Computed values

compound, space group, case, method, remark, average inverse phonon lifetime due to defects at 1 THz [ns⁻¹]
β-Ga2O3, C2/m, "Ce on Ga's site, octahedral Ga site, charge +1, no free-carrier scattering, 1e20 defects/cm³", HSE06 (partly with r²SCAN force constants) + T-matrix and Boltzmann transport, the same calculation in r2SCAN missed its lab check on dopants that give free carriers; the defect's scattering is probably a little low; the longest shear waves are probably too slow, 0.85